Simulation summary

With PBEsol, we obtain for RaF2 in Fm-3m a shear modulus (Hill average) of 22.66 GPa, a Young's modulus (Hill average) of 59.96 GPa, an elastic constant C11 of 84.73 GPa, an elastic constant C12 of 42.27 GPa, an elastic constant C44 of 23.67 GPa and a Poisson's ratio (Hill average) of 0.323.